| Formula | Symmetry | Case | Theory | Theoretical max. energy gap near EF [eV] | Theoretical occupied-unoccupied gap [eV] |
|---|---|---|---|---|---|
| GaAl6P4As3 | Imm2 | neutral arsenic-on-aluminum antisite defect (next to 1 As and 3 P), 28-atom cell | DD-RSH-CAM | 0.591 | 0.591 |
| CdZn6O7 | C2 | - | DD-r²SCANH | 2.618 | 2.618 |